Computed values

* orthorhombic magnesium selenate [No. 64], temperature: 300 K: DFT (r2SCAN) lattice thermal conductivity κ_L of an individual 100 nm crystallite along the a axis 2.0 W/(m·K), grain-interior phonon thermal conductivity parallel to b at 100 nm grain size 1.9 W/(m·K), c-axis lattice thermal conductivity of a single 100 nm grain 2.0 W/(m·K)
* orthorhombic Cs2Co3S4 [No. 72], temperature: 300 K: DFT (r2SCAN) lattice thermal conductivity κ_L of an individual 100 nm crystallite along the a axis 2.1 W/(m·K), grain-interior phonon thermal conductivity parallel to b at 100 nm grain size 2.0 W/(m·K), c-axis lattice thermal conductivity of a single 100 nm grain 0.86 W/(m·K)